compound  system  theory  remark  result
Ta(CH3O)3(NH)(ads) → Ta(CH3O)3N(ads) + H(ads) on ε-TaN(10-11) (N termination)  -  harmonic transition-state theory on r2SCAN+rVV10//rev-vdW-DF2  the same calculation in rev-vdW-DF2 missed its lab check on barriers  log10 of the forward rate constant in s⁻¹ at 200 °C 6.3; log10 of the forward rate constant in s⁻¹ at 300 °C 7.6; log10 of the forward rate constant in s⁻¹ at 400 °C 8.5; log10 kb (s⁻¹ per site, unit coverages) at 300 °C -2.3
the reaction CH3C(C)CH* → CH3C(C)C* + H* on Ru(0001)  -  harmonic transition-state theory on optB88-vdW//rev-vdW-DF2  the same calculation in rev-vdW-DF2 missed its lab check on barriers  log10 of the forward rate constant in s⁻¹ at 200 °C 6.8; log10 of the forward rate constant in s⁻¹ at 300 °C 7.9; log10 of the forward rate constant in s⁻¹ at 400 °C 8.7; log10 kb (s⁻¹ per site, unit coverages) at 300 °C 8.4
AlH(CH3)F* → AlHF* + CH3* on Al-terminated RuAl(100)  -  harmonic transition-state theory on r2SCAN+rVV10//rev-vdW-DF2  the same calculation in rev-vdW-DF2 missed its lab check on barriers  log10 of the forward rate constant in s⁻¹ at 200 °C -3.9; log10 of the forward rate constant in s⁻¹ at 300 °C -1.0; log10 of the forward rate constant in s⁻¹ at 400 °C 1.1; log10 kb (s⁻¹ per site, unit coverages) at 300 °C 6.7; log₁₀ of the surface reaction probability per collision from the gas phase at 300 °C 0.0
CH3NC(CH3)NCHO* dissociation to CH3NC(CH3)NCO* + H* at the (111) surface of copper  -  harmonic transition-state theory on r2SCAN+rVV10//rev-vdW-DF2  the same calculation in rev-vdW-DF2 missed its lab check on barriers  log10 of the forward rate constant in s⁻¹ at 200 °C 2.2; log10 of the forward rate constant in s⁻¹ at 300 °C 4.2; log10 of the forward rate constant in s⁻¹ at 400 °C 5.7; log10 kb (s⁻¹ per site, unit coverages) at 300 °C 8.2
the reaction Ir(CH2CHCH2)3* + O* → Ir(CH2CHCH2)2(CH2CCH2)* + OH* on Ir(211)  -  harmonic transition-state theory on r2SCAN+rVV10//rev-vdW-DF2  the same calculation in rev-vdW-DF2 missed its lab check on barriers; a much lower path may exist  log10 of the site-normalized forward rate constant in s⁻¹ at unit coverages, 200 °C -15.1; log10 of the site-normalized forward rate constant in s⁻¹ at unit coverages, 300 °C -10.2; log10 of the site-normalized forward rate constant in s⁻¹ at unit coverages, 400 °C -6.7; log10 kb (s⁻¹ per site, unit coverages) at 300 °C -15.5
dissociation of adsorbed CH3NH into adsorbed CH2NH and adsorbed H on the Ru/Si-terminated (110) surface of CsCl-type RuSi  -  harmonic transition-state theory on RPBE//rev-vdW-DF2  -  log10 of the forward rate constant in s⁻¹ at 200 °C 1.5; log10 of the forward rate constant in s⁻¹ at 300 °C 3.4; log10 of the forward rate constant in s⁻¹ at 400 °C 4.8; log10 kb (s⁻¹ per site, unit coverages) at 300 °C 8.1
SiCl3CH3* → CH3* + SiCl3* on Si-terminated IrSi(011) (lattice parameters b < a < c)  -  harmonic transition-state theory on r2SCAN+rVV10//rev-vdW-DF2  the same calculation in rev-vdW-DF2 missed its lab check on barriers; only an estimate, as no saddle converged  log10 of the forward rate constant in s⁻¹ at 200 °C -0.4; log10 of the forward rate constant in s⁻¹ at 300 °C 1.8; log10 of the forward rate constant in s⁻¹ at 400 °C 3.3; log10 kb (s⁻¹ per site, unit coverages) at 300 °C -11.2; log₁₀ of the surface reaction probability per collision from the gas phase at 300 °C -9.6
bond-breaking step CH3CH2OH* → CH3CH2O* + H* on bromine-precovered molybdenum (110), 5.3 Br nm⁻²  1.12 nm² surface supercell  harmonic transition-state theory on optB88-vdW//rev-vdW-DF2  the same calculation in rev-vdW-DF2 missed its lab check on clean surfaces' barriers; the layer rearranges into a higher form than its reference, and a lower one may exist  log10 of the forward rate constant in s⁻¹ at 200 °C 8.5; log10 of the forward rate constant in s⁻¹ at 300 °C 9.2; log10 of the forward rate constant in s⁻¹ at 400 °C 9.7; log10 kb (s⁻¹ per site, unit coverages) at 300 °C -0.6
reaction Si3H8(a) → SiH3SiH2SiH2(a) + H(a) on PtSi(011), Si termination, b < a < c axis convention  -  harmonic transition-state theory on rev-vdW-DF2  this method missed its lab check on barriers  log10 of the forward rate constant in s⁻¹ at 200 °C 9.2; log10 of the forward rate constant in s⁻¹ at 300 °C 9.6; log10 of the forward rate constant in s⁻¹ at 400 °C 9.9; log10 kb (s⁻¹ per site, unit coverages) at 300 °C -1.5; log₁₀ of the surface reaction probability per collision from the gas phase at 300 °C -2.9
Rh(CH3)F5* + H* → RhF5* + CH4* step on the (111) surface of Rh  -  harmonic transition-state theory on r2SCAN+rVV10//rev-vdW-DF2  the same calculation in rev-vdW-DF2 missed its lab check on barriers; the energy of spin polarization is rev-vdW-DF2's; may be too high, as its change with spin is borrowed; the saddle is only one stage's, and another may be higher; a much lower path may exist; DFT didn't follow the whole path; the slab's lower magnetic state isn't used  log10 of the site-normalized forward rate constant in s⁻¹ at unit coverages, 200 °C 0.5; log10 of the site-normalized forward rate constant in s⁻¹ at unit coverages, 300 °C 2.7; log10 of the site-normalized forward rate constant in s⁻¹ at unit coverages, 400 °C 4.2
the reaction CH2CH2OH* → CH2CHOH* + H* on Co(0001)  -  harmonic transition-state theory on optB88-vdW//rev-vdW-DF2  the same calculation in rev-vdW-DF2 missed its lab check on barriers  log10 of the forward rate constant in s⁻¹ at 200 °C 9.0; log10 of the forward rate constant in s⁻¹ at 300 °C 9.6; log10 of the forward rate constant in s⁻¹ at 400 °C 10.1; log10 kb (s⁻¹ per site, unit coverages) at 300 °C 6.3
surface reaction Al(N(CH3)2)3Br(ads) → Al(N(CH3)2)2Br(ads) + N(CH3)2(ads) on Al3Sc(111) with mixed Al/Sc termination  -  harmonic transition-state theory on rev-vdW-DF2  this method missed its lab check on barriers  log10 of the forward rate constant in s⁻¹ at 200 °C 7.5; log10 of the forward rate constant in s⁻¹ at 300 °C 8.6; log10 of the forward rate constant in s⁻¹ at 400 °C 9.3; log10 kb (s⁻¹ per site, unit coverages) at 300 °C 6.0
elementary step *Al(Me-amd)(C2H5) → *Al(Me-amd) + *C2H5 over Al/Ni-terminated NiAl(110)  Me-amd: N,N'-dimethylacetamidinate  harmonic transition-state theory on optB88-vdW//rev-vdW-DF2  the same calculation in rev-vdW-DF2 missed its lab check on barriers  log10 of the forward rate constant in s⁻¹ at 200 °C 4.4; log10 of the forward rate constant in s⁻¹ at 300 °C 5.9; log10 of the forward rate constant in s⁻¹ at 400 °C 7.1; log10 kb (s⁻¹ per site, unit coverages) at 300 °C 10.1
splitting of adsorbed CH2C(CH)N into adsorbed CH2C(C)N and one hydrogen adatom on the silicon-terminated (10-11) plane of hexagonal MoSi2  -  harmonic transition-state theory on optB88-vdW//rev-vdW-DF2  the same calculation in rev-vdW-DF2 missed its lab check on barriers; the surface itself rearranges; the barrier may be far too high, as the path may not begin at the reactant's lowest pose  log10 of the forward rate constant in s⁻¹ at 200 °C 4.1; log10 of the forward rate constant in s⁻¹ at 300 °C 5.7; log10 of the forward rate constant in s⁻¹ at 400 °C 6.8; log10 kb (s⁻¹ per site, unit coverages) at 300 °C 7.1
the reaction Mo(OH)Cl2* → MoCl2* + OH* on Mo/N-terminated β-Mo2N(001)  -  harmonic transition-state theory on RPBE//rev-vdW-DF2  -  log10 of the forward rate constant in s⁻¹ at 200 °C 7.4; log10 of the forward rate constant in s⁻¹ at 300 °C 8.4; log10 of the forward rate constant in s⁻¹ at 400 °C 9.1; log10 kb (s⁻¹ per site, unit coverages) at 300 °C 10.2
TiH* → Ti* + H* on the N,Ti-terminated (100) face of TiN  -  harmonic transition-state theory on rev-vdW-DF2  this method missed its lab check on barriers  log10 of the forward rate constant in s⁻¹ at 200 °C 1.0; log10 of the forward rate constant in s⁻¹ at 300 °C 3.0; log10 of the forward rate constant in s⁻¹ at 400 °C 4.5; log10 kb (s⁻¹ per site, unit coverages) at 300 °C 10.7
surface step Al(C2H5)2* + CuI* → Al(C2H5)2I* + Cu* on the aluminum-terminated (001) face of θ-CuAl2  -  harmonic transition-state theory on optB88-vdW//rev-vdW-DF2  the same calculation in rev-vdW-DF2 missed its lab check on barriers  log10 of the site-normalized forward rate constant in s⁻¹ at unit coverages, 200 °C 5.8; log10 of the site-normalized forward rate constant in s⁻¹ at unit coverages, 300 °C 6.9; log10 of the site-normalized forward rate constant in s⁻¹ at unit coverages, 400 °C 7.6
TiI4* + AlCl3* ⟶ AlCl3I* + TiI3* step at the Al-terminated γ-TiAl (110) slab  -  harmonic transition-state theory on optB88-vdW//rev-vdW-DF2  the same calculation in rev-vdW-DF2 missed its lab check on barriers; an adsorbed state has a lower form, perhaps behind a barrier; DFT didn't follow the whole path  log10 of the site-normalized forward rate constant in s⁻¹ at unit coverages, 200 °C 10.7; log10 of the site-normalized forward rate constant in s⁻¹ at unit coverages, 300 °C 10.9; log10 of the site-normalized forward rate constant in s⁻¹ at unit coverages, 400 °C 11.0
Al(CH3)3F + TiF3 → Al(CH3)2F + Ti(CH3)F3 reaction with all species adsorbed on Al-terminated Al3Ti(110)  -  harmonic transition-state theory on rev-vdW-DF2  this method missed its lab check on barriers  log10 of the site-normalized forward rate constant in s⁻¹ at unit coverages, 200 °C 11.1; log10 of the site-normalized forward rate constant in s⁻¹ at unit coverages, 300 °C 11.4; log10 of the site-normalized forward rate constant in s⁻¹ at unit coverages, 400 °C 11.5; log10 kb (s⁻¹ per site, unit coverages) at 300 °C 3.5
PH* dissociation to H* and P* on the Al/Ir-terminated IrAl(110) surface  -  harmonic transition-state theory on rev-vdW-DF2  this method missed its lab check on barriers; the saddle is mainly another motion than the bond's breaking  log10 of the forward rate constant in s⁻¹ at 200 °C 8.1; log10 of the forward rate constant in s⁻¹ at 300 °C 9.0; log10 of the forward rate constant in s⁻¹ at 400 °C 9.7; log10 kb (s⁻¹ per site, unit coverages) at 300 °C 3.5
CH2C(CH2)N_ads → CH2CN_ads + CH2_ads on the Ni/Si-terminated (111) face of NiSi (areal density of preadsorbed Si = 13.0 nm⁻²)  1.16 nm² surface supercell  harmonic transition-state theory on optB88-vdW//rev-vdW-DF2  the same calculation in rev-vdW-DF2 missed its lab check on clean surfaces' barriers; the surface itself rearranges  log10 of the forward rate constant in s⁻¹ at 200 °C -11.9; log10 of the forward rate constant in s⁻¹ at 300 °C -7.5; log10 of the forward rate constant in s⁻¹ at 400 °C -4.4; log10 kb (s⁻¹ per site, unit coverages) at 300 °C -7.2
the reaction CH3N(C)CH2* → CH3N(C)CH* + H* on W(110)  -  harmonic transition-state theory on optB88-vdW//rev-vdW-DF2  the same calculation in rev-vdW-DF2 missed its lab check on barriers  log10 of the forward rate constant in s⁻¹ at 200 °C 8.3; log10 of the forward rate constant in s⁻¹ at 300 °C 9.1; log10 of the forward rate constant in s⁻¹ at 400 °C 9.8; log10 kb (s⁻¹ per site, unit coverages) at 300 °C 4.9
the reaction Hf(HI)(NH)* → Hf(NH)* + HI* on Hf/N-terminated HfN(100)  -  harmonic transition-state theory on RPBE//rev-vdW-DF2  the program warned about an electronic state; freeing the products takes more than this barrier; a reactant or product has no intact minimum; further bonds break past the saddle  log10 of the forward rate constant in s⁻¹ at 200 °C 7.5; log10 of the forward rate constant in s⁻¹ at 300 °C 8.4; log10 of the forward rate constant in s⁻¹ at 400 °C 9.0
elementary step HCO* → CH* + O* on CoSi(100) (Co/Si termination, Si precoverage 13.7 nm⁻²)  1.17 nm² surface supercell  harmonic transition-state theory on r2SCAN+rVV10//rev-vdW-DF2  the same calculation in rev-vdW-DF2 missed its lab check on clean surfaces' barriers; the surface itself rearranges; the barrier may be far too high, as the path may not begin at the reactant's lowest pose; the slab's lower magnetic state isn't used  log10 of the forward rate constant in s⁻¹ at 200 °C -0.6; log10 of the forward rate constant in s⁻¹ at 300 °C 1.9; log10 of the forward rate constant in s⁻¹ at 400 °C 3.6
the reaction Al(CH2CHCH2)(CH3)* → Al(CH3)* + CH2CHCH2* on Al/Co-terminated CoAl(110)  -  harmonic transition-state theory on RPBE//rev-vdW-DF2  -  log10 of the forward rate constant in s⁻¹ at 200 °C 11.5; log10 of the forward rate constant in s⁻¹ at 300 °C 11.8; log10 of the forward rate constant in s⁻¹ at 400 °C 12.0; log10 kb (s⁻¹ per site, unit coverages) at 300 °C 8.2